At the ωB97X-D3(BJ) level, gaseous SiCl2(OH)⁻ (singlet, anion of: dichloro(hydroxo)silicon) shows a net atomic charge of silicon in the Hirshfeld scheme of -0.02 e, a Hirshfeld charge per Cl atom of -0.36 e and an OH group charge (Hirshfeld) of -0.25 e. According to ωB97X-D3(BJ), gaseous Si(OEt)⁻ (triplet, anion of: ethoxosilicon) has a net atomic charge of silicon in the Hirshfeld scheme of -0.59 e, a Hirshfeld charge on the ethoxy ligand of -0.41 e, a Hirshfeld spin population ρ_spin(Si) of 1.75 and an ethoxy group spin population (Hirshfeld) of 0.25. At the ωB97X-D3(BJ) level, gaseous Si(NMe2)2 (name: bis(dimethylamido)silicon) shows a net atomic charge of silicon in the Hirshfeld scheme of 0.16 e and a Hirshfeld charge per dimethylamido ligand of -0.08 e. According to ωB97X-D3(BJ), gaseous SiF2(NHMe)⁺ (singlet, cation of: difluoro(methylamido)silicon) has a net atomic charge of silicon in the Hirshfeld scheme of 0.94 e, a Hirshfeld charge per F atom of -0.09 e and a Hirshfeld charge on the methylamido ligand of 0.24 e. According to ωB97X-D3(BJ), gaseous SiMe(vinyl)⁺ (doublet, cation of: methyl(vinyl)silicon) has a net atomic charge of silicon in the Hirshfeld scheme of 0.68 e, a q_Hirshfeld(CH₃) of 0.13 e, a sum of Hirshfeld atomic charges over the vinyl group of 0.19 e, a Hirshfeld spin population ρ_spin(Si) of 0.74, a Hirshfeld spin population on CH₃ of 0.14 and a spin population on the CH=CH2 group (Hirshfeld) of 0.12. At the ωB97X-D3(BJ) level, gaseous SiCl3(NCO)⁺ (doublet, cation of: trichloro(isocyanato)silane) shows a net atomic charge of silicon in the Hirshfeld scheme of 0.47 e, a Hirshfeld q_min(Cl) of 0.04 e, a most positive Cl net atomic charge by Hirshfeld partitioning of 0.13 e, a Hirshfeld charge on the isocyanato ligand of 0.32 e, a Hirshfeld spin population ρ_spin(Si) of 0.01 and a minimum Hirshfeld atomic spin population ρ_s(Cl) of 0.00. According to ωB97X-D3(BJ), gaseous SiMe(NH2)3⁺ (doublet, cation of: triamino(methyl)silane) has a net atomic charge of silicon in the Hirshfeld scheme of 0.55 e, a q_Hirshfeld(CH₃) of 0.04 e, a minimum q_Hirshfeld among the NH₂ ligands of 0.01 e, a maximum amido ligand charge (Hirshfeld) of 0.20 e, a Hirshfeld spin population ρ_spin(Si) of 0.02 and a Hirshfeld spin population on CH₃ of 0.00. According to ωB97X-D3(BJ), gaseous SiF2(SMe)⁺ (singlet, cation of: difluoro(methanethiolato)silicon) has a net atomic charge of silicon in the Hirshfeld scheme of 0.82 e, a Hirshfeld charge per F atom of -0.09 e and a Hirshfeld charge on the methanethiolato ligand of 0.36 e. According to ωB97X-D3(BJ), gaseous SiCl(SH)⁺ (doublet, cation of: chloro(sulfanyl)silicon) has a net atomic charge of silicon in the Hirshfeld scheme of 0.61 e, a net atomic charge of chlorine in the Hirshfeld scheme of 0.12 e, a Hirshfeld charge on the SH ligand of 0.27 e, a Hirshfeld spin population ρ_spin(Si) of 0.67, a Hirshfeld spin population ρ_spin(Cl) of 0.14 and a Hirshfeld spin population on the sulfanyl ligand of 0.20. At the ωB97X-D3(BJ) level, gaseous SiMe2(OMe)2⁺ (doublet, cation of: dimethoxydimethylsilane) shows a net atomic charge of silicon in the Hirshfeld scheme of 0.59 e, a least positive Hirshfeld group charge among the methyl ligands of 0.09 e, a most positive methyl ligand charge (Hirshfeld) of 0.29 e, a Hirshfeld partial charge of each methoxide ligand of 0.02 e, a Hirshfeld spin population ρ_spin(Si) of 0.12 and a lowest Hirshfeld spin population among the CH3 ligands of 0.08. According to ωB97X-D3(BJ), gaseous SiCl2I2⁺ (doublet, cation of: dichlorodiiodosilane) has a net atomic charge of silicon in the Hirshfeld scheme of 0.32 e, a Hirshfeld charge per Cl atom of 0.03 e, a Hirshfeld charge per I atom of 0.31 e, a Hirshfeld spin population ρ_spin(Si) of 0.01, a Hirshfeld ρ_s per Cl atom of 0.00 and a Hirshfeld ρ_s per I atom of 0.50. At the ωB97X-D3(BJ) level, gaseous SiCl4(PMe3) (name: tetrachloro(trimethylphosphine)silicon) shows a net atomic charge of silicon in the Hirshfeld scheme of 0.26 e, a Hirshfeld q_min(Cl) of -0.20 e, a most positive Cl net atomic charge by Hirshfeld partitioning of -0.14 e and a Hirshfeld charge on the trimethylphosphine ligand of 0.35 e.